According to rev-vdW-DF2//r²SCAN+rVV10, the reaction Ti(NMe2)4 → Ti(NMe2)3* + NMe2* (dissociative adsorption) on Pt(111) clean surface (1.07 nm² surface cell) (remark: not checked against measurements; its electronic state is in doubt) has an energy of adsorption before reaction, with negative values for bound states of -2.80 eV and a best-site reaction energy, separated reactants to product (best of the sites found) of -2.77 eV.

At the r²SCAN+rVV10 level, the reaction O-GaEt2* + O3 → O-GaEt(CH2CH2-OOOH)* (oxidant's insertion; following O-H* + GaEt3 → O-GaEt2* + C2H6; the grafted Ga is bonded to one O and one OH of the surface) on low-cristobalite SiO2(101) with 4.9 single silanol groups per square nanometre (1.63 nm² surface cell) (remark: not checked against measurements; an electron probably moves on adsorption; the surface has already gained unpaired spins) shows an energy of adsorption before reaction, with negative values for bound states of -1.16 eV.

According to r²SCAN+rVV10, the etch step (*Ge)(*GeH)2Ge• + HCl(g) → (*Ge)(*GeH)2GeCl + H(g) (the dangling bond taking Cl from HCl) on Ge(110) terminated with one H per outermost Ge atom (1.36 nm² surface cell) (remark: not checked against measurements) has an energy of adsorption before the reaction step (negative if bound) of -0.22 eV and a reaction energy from the separated reactants to the separated products of 0.76 eV.

At the HSE06-D3(BJ)//r²SCAN+rVV10 level, the ligand transfer O* + TiF4 → O-TiF3* + F*, which hands F to a top Al atom (originally bonded to 3 O) on clean (0001) facet of α-Al2O3 (1.37 nm² surface cell) (remark: not checked against measurements) shows an energy of adsorption before the reaction step (negative if bound) of -4.37 eV and a product energy with respect to the separated reactants of -4.42 eV.

According to rev-vdW-DF2//r²SCAN+rVV10, the etch step (*GeH)(*Si)2Si(OH) + HCl(g) → (*Si)2SiCl(OH) + *GeH2 (HCl breaking the Si-Ge dimer bond) on OH/H-terminated Si0.5Ge0.5(100) (OH on dimer Si, H on dimer Ge, on alternate sides of the row) (initial Si coordination: O at 1.66, Si at 2.35, Si at 2.37, Ge at 2.47 Å, lateral cell area 1.22 nm²) (remark: not checked against measurements; one random arrangement of the alloy) has an energy of adsorption before the reaction step (negative if bound) of -0.46 eV and a product energy with respect to the separated reactants of -0.99 eV.

According to r²SCAN+rVV10, the ligand transfer F* + Ga(CH3)3 → CH3* + GaF(CH3)2, which hands CH3 to a top Al atom (originally bonded to 4 F and 2 O) on amorphous-state AlOF (1.39 nm² surface cell) (remark: not checked against measurements; one site of one small amorphous model; the starting site has a lower form) has an energy of adsorption before the reaction step (negative if bound) of -0.98 eV and a ΔE from separated reactants to adsorbed products, prior to desorption of -0.24 eV.

According to rev-vdW-DF2//r²SCAN+rVV10, the reaction Al-N-H* + TaCl5 → Al-N-TaCl4* + HCl (next cycle's ligand exchange; following N-H* + AlMe3 → N-AlMe2* + CH4 and then N-AlMe2* + NH3 → N-AlMe(NH2)* + CH4 and then N-AlMe(NH2)* + NH3 → N-Al(NH2)2* + CH4; the grafted Al is bonded to one N and two NH2 of the surface) on NH2/NH-terminated β-Si3N4(0001) (6.0 and 6.0 nm⁻², respectively) (1.50 nm² supercell) (remark: not checked against measurements; includes a rearrangement of the surface; other bonds change too) has an energy change on reactant adsorption (adsorbed minus separated) of -2.34 eV.

According to rev-vdW-DF2//r²SCAN+rVV10, the ligand transfer F* + Zn(CH3)2 → CH3* + ZnF(CH3), which hands CH3 to a top Zn atom (originally bonded to 5 F) on ZnF2(110) (1.65 nm² cell) (remark: not checked against measurements) has an energy of adsorption before the reaction step (negative if bound) of -0.60 eV, a reaction energy from the separated reactants to the separated products of 0.93 eV, a ΔE from separated reactants to adsorbed products, prior to desorption of -0.51 eV, an E_des of the gaseous product of 1.45 eV and a ΔE_r between separated reactants and separated products, surface in its lowest-lying structure found of 0.60 eV.

According to rev-vdW-DF2//r²SCAN+rVV10, the ligand transfer F* + SiCl4 → Cl* + SiFCl3, which hands Cl to a top Sc atom (originally bonded to 5 F) on ScF3(100) at its fivefold site (1.62 nm² surface cell) (remark: not checked against measurements) has an energy of adsorption before the reaction step (negative if bound) of -0.51 eV, a reaction energy from the separated reactants to the separated products of -0.35 eV, a ΔE from separated reactants to adsorbed products, prior to desorption of -0.56 eV and an E_des of the gaseous product of 0.21 eV.

At the HSE06-D3(BJ)//r²SCAN+rVV10 level, the reaction NH3(g) + C2H5* → NH2* + C2H6(g) (exchange with a surface group; the molecule's H atom bonds to the surface group's C atom, and the rest of the molecule stays on the surface) at a surface In atom on (0001) surface of InN, hydrogen-terminated away from the reaction site (H coverage of 3/4 monolayer, adjacent In-H group, surface supercell of 1.30 nm²) (remark: not checked against measurements) shows an energy of adsorption before reaction, with negative values for bound states of -1.60 eV, a reaction energy from separated reactants to separated products of -0.66 eV and an energy of the adsorbed products relative to the separated reactants, before desorption of -0.60 eV.

At the HSE06-D3(BJ)//r²SCAN+rVV10 with a ωB97M-V cluster correction level, the etch step (*Si)2(*SiH)Si• + SF6(g) → (*Si)2(*SiH)SiF + SF5(g) (the dangling bond taking F from SF6) on H-Si(100) surface (2×1, 1 H on each dimer atom) (1.18 nm² surface cell) (remark: not checked against measurements) shows an energy change on adsorption of the intact reactant (negative if bound) of -0.22 eV, a reaction energy from separated reactants to separated products of -1.41 eV, a reaction energy before product desorption (relative to isolated reactants) of -1.70 eV and a desorption energy of the gas-phase product of 0.29 eV.

At the r²SCAN+rVV10 level, the reaction SiCl4(g) → SiCl3* + Cl* (dissociative adsorption; SiCl3 goes to the Ge atom and Cl to the Sn atom) at neighbouring atoms of two dimers in one row (bare Ge and bare Sn) on hydrogen-passivated (2×1) reconstruction of the germanium (001) surface, outside the reaction site (2.56 nm² surface cell) (remark: not checked against measurements) shows an energy of adsorption before reaction, with negative values for bound states of -0.45 eV and an E_rxn (product vs. separated reactants) of -1.80 eV.

At the ωB97M-V//r²SCAN+rVV10 level, the reaction SbH3(g) → SbH2* + H* (dissociative adsorption; SbH2 goes to the Ga atom and H to the Sb atom) at two bonded surface atoms (bare Ga and bare Sb) on clean GaSb(110) surface (1.58 nm² surface cell) (remark: not checked against measurements) shows an energy of adsorption before reaction, with negative values for bound states of -0.68 eV and an E_rxn (product vs. separated reactants) of -0.44 eV.

According to RPBE//r²SCAN+rVV10, the reaction W(CO)6 → W(CO)5* + CO* (dissociative adsorption) on Nb(110) clean surface (1.23 nm² surface cell) (remark: not checked against measurements) has an energy of adsorption before reaction, with negative values for bound states of -3.95 eV.

According to HSE06-D3(BJ)//r²SCAN+rVV10, the reaction NH3(g) → NH2* + H* (dissociative adsorption; NH2 goes to the In atom and H to the As atom) at two bonded surface atoms (bare In and bare As) on clean InAs(110) surface (1.57 nm² surface cell) (remark: not checked against measurements) has an energy of adsorption before reaction, with negative values for bound states of -1.16 eV and an E_rxn (product vs. separated reactants) of 0.58 eV.

According to RPBE//r²SCAN+rVV10, the reaction O-H* + SiH3(NiPr2) → O-SiH3* + HNiPr2 (first ligand exchange) on 4H-SiC(0001) with one OH on each top Si atom (0.98 nm² surface cell) (remark: not checked against measurements; on the hexagonally stacked one of this polytype's two terraces) has an energy of adsorption before reaction, with negative values for bound states of 0.34 eV and a reaction energy from separated reactants to separated products of -0.32 eV.

At the HSE06-D3(BJ)//r²SCAN+rVV10 level, the reaction O-H* + ZrCl4 → O-ZrCl3* + HCl (first ligand exchange) on wurtzite-phase ZnO(0001) ALD starting surface with 5.6 bridging hydroxyls (OH) per nm² (1.08 nm² surface cell) (remark: not checked against measurements; a more strongly bound state lies off this path; the polar slab has an unscreened field) shows an energy of adsorption before reaction, with negative values for bound states of -3.87 eV.

According to HSE06-D3(BJ)//r²SCAN+rVV10, the reaction Sn(NMe2)4 → Sn(NMe2)3* + NMe2* (dissociative adsorption) on monoclinic-phase HfO2(-111) with no adsorbates (1.31 nm² surface cell) (remark: not checked against measurements) has an energy of adsorption before reaction, with negative values for bound states of -3.51 eV, an E_rxn (product vs. separated reactants) of -3.02 eV and a best-site reaction energy, separated reactants to product (best of the sites found) of -3.83 eV.

According to rev-vdW-DF2//r²SCAN+rVV10, the etch step (*C)2(*CH)CH + HF(g) → (*C)(*CH)CHF + *CH (HF breaking the C-C back bond) on mono-H-terminated diamond(100)-(2×1) with one H per dimer atom (1.01 nm² surface cell) (remark: not checked against measurements) has an energy change on adsorption of the intact reactant (negative if bound) of -0.10 eV and an energy of reaction (infinitely separated reactants to product) of 3.37 eV.

At the RPBE//r²SCAN+rVV10 level, the reaction N2H4(g) + H* → N2H3* + H2(g) (exchange with a surface group; the molecule's H atom bonds to the surface group's H atom, and the rest of the molecule stays on the surface) at a surface Al atom on (10-10) surface of AlN, otherwise clean (1.23 nm² supercell) (remark: not checked against measurements) shows an energy change on reactant adsorption (adsorbed minus separated) of -1.87 eV, a reaction energy from separated reactants to separated products of -0.56 eV, a reaction energy ΔE_r before product desorption, referenced to the separated reactants of -0.59 eV and a gaseous product desorption energy of 0.03 eV.

According to rev-vdW-DF2//r²SCAN+rVV10, the ligand transfer Cl* + SiI(CH3)3 → I* + SiCl(CH3)3, which hands I to a top Ni atom (originally bonded to 5 Cl) on NiCl2(10-14) slab (1.44 nm² surface cell) (remark: not checked against measurements) has an energy of adsorption before the reaction step (negative if bound) of -0.73 eV, a reaction energy from the separated reactants to the separated products of -0.40 eV and a ΔE from separated reactants to adsorbed products, prior to desorption of -0.26 eV.

According to r²SCAN+rVV10, the ligand transfer O* + BF3 → O-BF2* + F*, which hands F to a top Y atom (originally bonded to 5 O) on bare bixbyite Y2O3(111) (1.94 nm² cell) (remark: not checked against measurements) has an energy of adsorption before the reaction step (negative if bound) of -2.94 eV.

At the RPBE//r²SCAN+rVV10 level, the reaction PH2C(CH3)3(g) → PHC(CH3)3* + H* (dissociative adsorption; PHC(CH3)3 goes to the Ga atom and H to the P atom) at the two atoms of one dimer (bare Ga and bare P) on clean GaP(001)-2×4 with mixed dimers (2.36 nm² cell) (remark: not checked against measurements) shows an energy change on reactant adsorption (adsorbed minus separated) of -0.37 eV and an energy change on forming the product from the separated reactants of -0.31 eV.

According to rev-vdW-DF2//r²SCAN+rVV10, the etch step CH3F(g) → CH3 (on 1 As) + F (on 1 Ga) (CH3F breaking its C-F bond) on clean GaAs(110) surface (1.35 nm² surface cell) (remark: not checked against measurements) has an energy change on adsorption of the intact reactant (negative if bound) of -0.34 eV and an energy of reaction (infinitely separated reactants to product) of -1.36 eV.

According to HSE06-D3(BJ)//r²SCAN+rVV10, the reaction Cl(g) + H* → HCl(g) (abstraction by a radical) at a surface C atom on H-covered 4H-SiC(000-1) (0.98 nm² cell) (remark: not checked against measurements; a state is metallic, and so sensitive to the k-mesh; its electronic state is in doubt; the surface has already gained unpaired spins) has an energy change on reactant adsorption (adsorbed minus separated) of -0.69 eV.

According to HSE06-D3(BJ)//r²SCAN+rVV10, the reaction SiCl4 → SiCl3* + Cl* (dissociative adsorption) on pristine amorphous InGaZnO4 (1.16 nm² supercell) (remark: not checked against measurements; one patch of a glass that a learned potential made) has an energy change on reactant adsorption (adsorbed minus separated) of -1.48 eV, an energy change on forming the product from the separated reactants of -3.04 eV and an E_product − E_separated reactants at the lowest-energy site found of -3.27 eV.

At the rev-vdW-DF2//r²SCAN+rVV10 level, the reaction OH* + MeOH → OMe* + H2O (surface group's replacement) on hydroxylated anatase TiO2(001), with 4.7 terminal OH per nm² (1.28 nm² cell) (remark: not checked against measurements) shows an energy of adsorption before reaction, with negative values for bound states of -0.79 eV, a reaction energy from separated reactants to separated products of -0.22 eV, an energy of the adsorbed products relative to the separated reactants, before desorption of -0.43 eV and a product desorption energy of 0.21 eV.

At the HSE06-D3(BJ)//r²SCAN+rVV10 level, the ligand transfer F* + SiF3Cl → Cl* + SiF4, which hands Cl to a top Li atom (originally bonded to 5 F) on LiF(100) slab (1.18 nm² surface cell) (remark: not checked against measurements) shows an energy of adsorption before the reaction step (negative if bound) of -0.49 eV, a reaction energy from the separated reactants to the separated products of -0.39 eV, a ΔE from separated reactants to adsorbed products, prior to desorption of -0.73 eV and an E_des of the gaseous product of 0.34 eV.

At the HSE06-D3(BJ)//r²SCAN+rVV10 level, the reaction O-H* + Sn(NMe2)4 → O-Sn(NMe2)3* + HNMe2 (first ligand exchange) on hydroxylated monoclinic ZrO2(-111), with 4.5 bridging OH per nm² (1.33 nm² supercell) (remark: not checked against measurements; includes a rearrangement of the surface) shows an energy change on reactant adsorption (adsorbed minus separated) of -2.38 eV.

At the r²SCAN+rVV10 level, the reaction NH2N(CH3)2(g) → NH2* + N(CH3)2* (dissociative adsorption; NH2 goes to the N atom and N(CH3)2 to the Ga atom) at two bonded surface atoms (bare Ga and bare N) on clean GaN(10-10) surface (1.32 nm² surface cell) (remark: not checked against measurements) shows an energy of adsorption before reaction, with negative values for bound states of -2.32 eV and an E_rxn (product vs. separated reactants) of -2.19 eV.

At the HSE06-D3(BJ)//r²SCAN+rVV10 level, the reaction Ge2H6(g) → GeH3* + GeH3* (dissociative adsorption) at the two atoms of one dimer (bare Si and bare Si) on H-terminated Si0.25Ge0.75(001)-(2×1) apart from the reaction site, pseudomorphically strained to Si (−3.0%) (2.36 nm² surface cell) (remark: not checked against measurements; one random arrangement of the alloy) shows an energy of adsorption before reaction, with negative values for bound states of -0.75 eV and an E_rxn (product vs. separated reactants) of -2.86 eV.